First-principles data

According to GFN1-xTB (tight binding), In₄Al₄P₆SbAs (Cm) (remark: doubtful: it includes the strain energy of another functional's geometry) has an energy of mixing ΔE_mix (reference states: In₂Al₂P₃Sb and In₂Al₂P₃As, both in space group R3m) of -4.728 meV atom⁻¹.